Computed values

formula; space group; case; functional; remark; result
KGeO6I; P312, #149; +2.4% uniaxial strain along [1-100]; OFR2; -; calculated smallest direct gap 2.712 eV
ScZnIn; F-43m, #216; -; hybrid DFT (HSE06); without LO-TO splitting; top optical phonon 223 cm⁻¹
Be3Zn2SeTe4; R3m, #160; -0.75% uniaxial strain along [11-20]; DFT (r2SCAN); without LO-TO splitting; top optical phonon 519 cm⁻¹
GaAl2BSb4; Pm, #6; -; DFT-PBEsol; -; volume 26 Å³ per atom